DFT results

ZnCdCl₄ [C2/m, monoclinic]
functional: PBEsol+D3(BJ)
volume: 21.4 Å³/atom

VTiGeSi₃ [C2, monoclinic], (100) surface plane, 8.3 Å film
functional: WC
density of states within about 0.2 eV of the Fermi level: 0.647 states/eV per atom

Sn₃PbO₈ [Cmmm, orthorhombic], (010) surface plane, 10.4 Å film
functional: revPBE+D3(BJ)
ionization energy: 7.22 eV

Ti₂PBr [P6̄m2, hexagonal], (112̄0) surface plane, 10.0 Å film
functional: SevenNet-l3i5 (machine-learned potential)
surface energy: 0.89 J/m2

Ge (germanium) [Ia3̄, cubic], (110) surface plane, 4.9 Å film, hydrogen-capped
functional: GGA-PBEsol
calculated band gap: 1.39 eV

CoIr3Si4 [Pm]
functional: GGA-PBE
density of states within about 0.4 eV of the Fermi level: 0.367 states/eV per atom

GeBiSbTe4 [Pm]
functional: rev-vdW-DF2
lattice constant a: 7.481 Å
lattice constant b: 4.318 Å
lattice constant c: 14.05 Å
density: 6.795 g/cm³
mean distance to the nearest neighbour: 3.004 Å
β of the conventional cell: 100.3 °

Ru4RhCoAl6 [P4mm], Ga substituting for Al (next to 6 Al, 2 Co, 2 Rh and 4 Ru), 16.7% Ga
functional: GGA-PBEsol
lattice constant a: 4.189 Å
lattice constant c: 8.880 Å
mean distance from the doped site to its 14 nearest neighbours: 2.729 Å
change in volume per atom: 0.287 %

HfSnO₄ [Cmmm, orthorhombic], neutral O vacancy (next to 2 Hf and 1 Sn), 24-atom cell
functional: LDA
calculated widest gap near the Fermi level: 2.067 eV
calculated gap between filled and empty levels: 2.067 eV

Al₂GaIn₅P₆As₂ [Cm, monoclinic]
functional: HSE06@PBE
calculated band gap: 1.07 eV

ZnGeN₂ (zinc germanium nitride) [R3m, rhombohedral], (112̄0) surface plane, 9.5 Å film
functional: GGA-PBEsol
surface energy: 1.32 J/m2

AlNaTe₂ [Amm2, orthorhombic]
functional: PBE+D3(BJ)
density of states within about 0.4 eV of the Fermi level: 0.353 states/eV per atom

Al₂AsP [P4̄m2, tetragonal], neutral Al on the As site, 32-atom cell
functional: GGA-PBEsol
remark: doubtful: the moment doesn't fit the electron count, so bands are partly filled on this k-mesh
net spin moment of the cell: 1.689 μB
largest spin moment on one atom: 0.139 μB

NiCoGeSi [P2₁, monoclinic], (100) surface plane, 9.2 Å film
functional: r²SCAN
remark: doubtful: it includes the strain energy of another functional's geometry
surface energy: 1.31 J/m2

CuPt-ordered AlGaAs₂ [R3m, rhombohedral], (112̄0) surface plane, 8.0 Å film
functional: HSE06@PBE
calculated smallest direct gap: 2.131 eV

WTaS₄ [Cm, monoclinic], free-standing 2D crystal, 1 layer
functional: LDA
work function: 6.08 eV

Al₃Ga₂InAsP₅ [Cm, monoclinic]
functional: GGA-PBEsol
mean distance from As to its 4 nearest neighbours: 2.429 Å
mean distance from P to its 4 nearest neighbours: 2.406 Å

CrB-type strontium monosilicide [Cmcm, orthorhombic], (001) surface plane, 8.1 Å film
functional: PET-OMAD-S (machine-learned potential)
surface energy: 0.71 J/m2

ZnCa₂P₂ [I4/mmm, tetragonal], substitutional Na impurity at the Ca site, 1 in 10
functional: GGA-PBEsol
remark: doubtful
net spin moment of the cell: 0.156 μB
largest spin moment on one atom: 0.012 μB

AlBP2 [P3m1], (11-20) surface, 3.5 Å film
functional: GGA-PBEsol
calculated band gap: 1.13 eV

GaSc₃In₂N₆ [Cm, monoclinic]
functional: MACE-MPA-0 (machine-learned potential)
formation energy: -0.90 eV/atom

Mg₂KCsF₆ [Fm3̄m, cubic]
functional: PET-MAD-S 1.6 (machine-learned potential)
bulk modulus: 68 GPa

B27 titanium monosilicide, (100) surface plane, 6.5 Å film
functional: GGA-PBE
remark: doubtful: it includes the strain energy of another functional's geometry
surface energy: 2.34 J/m2

CaS (calcium sulphide) [R3̄m, rhombohedral], under +1.2% of biaxial strain in the (111) plane
functional: GGA-PBE
lattice constant a: 4.086 Å
lattice constant c: 9.828 Å